DFT results

Cu3Zn [Pm-3m]; r2SCAN+rVV10; volume 12 Å³/atom